{"formula": "Ca1 Mn3 O12 Ti4", "sg": "Im-3, #204", "xc": "PBEsol+DMFT at 600 K", "magnetic-ion contribution to the states at the poorer edge of the DMFT gap (0 if there is no gap or a wide band sets it) [%]": 1}
{"formula": "Ca3 N1 Sb1 (110) surface", "sg": "Pm-3m, #221", "xc": "DFT-r2SCAN", "remark": "may be polar", "surface energy [J/m²]": 1.69}
{"formula": "Au1 Y3 (031) surface", "sg": "Pnma, #62", "xc": "DFT-r2SCAN", "work function [eV]": 3.41}
{"formula": "As4 La3 Ni4", "sg": "Immm, #71", "xc": "r2SCAN+rVV10", "cell volume per atom [Å³ per atom]": 18.8}